Simulation summary

formula	symmetry	case	functional	remark	result
amorphous SiO2 with 4.1 Si-CH3 per nm²	-	C atom (in a molecule with no bond to the surface; bonded to 3 H and O; one of 3 alike) of intact adsorbed Si(nPr)(OMe)3, coverage 0.69 per nm²	HSE06 ΔSCF on r²SCAN+rVV10 geometries	not checked against measurements; one small patch, and a learned potential made the glass	core-level C 1s binding-energy shift (relative to C bonded to 3 H and O in gaseous Si(nPr)(OMe)3, a mean over 3 such atoms) -0.74 eV
antipolar orthorhombic (Pbca) ZrO$_{2}$ co-doped with 6.25 cat.% La and 6.25 cat.% Nb	-	clamped to the polar phase's (001) plane at +2% biaxial strain, in its own lowest orientation, one quasi-random Zr28La2Nb2O64 cell	PBEsol	not checked against measurements	shortest edge of the pseudocubic cell 4.970 Å; middle edge of the pseudocubic cell 5.188 Å; longest edge of the pseudocubic cell 5.383 Å
gas-phase protolysis Cu(hfac)(cod) + HCl → Cu(cod)Cl + Hhfac	-	Hhfac: hexafluoroacetylacetone (enol), cod: 1,5-cyclooctadiene, hfac: hexafluoroacetylacetonate	r²SCAN-D4 on a saddle from the learned potential OrbMol-v2	not checked against measurements; DFT didn't confirm this saddle	transition-state electronic energy relative to the separated reactants (singlet path) 7.1 kJ/mol
PtAl$_{2}$	Fm$\bar{3}$m, #225	vacancy-mediated migration of Cu, on Al's site, paired with a vacancy of Al	PBEsol on r²SCAN geometries	not checked against measurements	solute-vacancy binding energy (positive if they attract) -0.01 eV